Computed values

| Compound | Case | Method | Binding energy of the complex (P_Si^+1 + V_C^+2 → (P_Si-V_C)^+3, energy cost of separating the pair) [eV] | Binding energy of the complex (P_Si^+1 + V_C^+1 → (P_Si-V_C)^+2, energy cost of separating the pair) [eV] | Binding energy of the complex (P_Si^+1 + V_C^0 → (P_Si-V_C)^+1, energy cost of separating the pair) [eV] | Binding energy of the complex (P_Si^+1 + V_C^0 + e⁻ → (P_Si-V_C)^0, energy cost of separating the pair) [eV] |
|---|---|---|---|---|---|---|
| 3C-silicon carbide | P–vacancy complex (P_Si–V_C) | DFT-HSE06 | -0.93 | 0.14 | 0.87 | 0.99 |